DFT results

Compound; Space group; Case; Functional; Ionization energy (IE) calculated with a semilocal XC functional [eV]; Electron affinity at the semilocal level [eV]
SrBi2O6; P-31m; (10-11) surface; r2SCAN+rVV10; 7.65; 5.88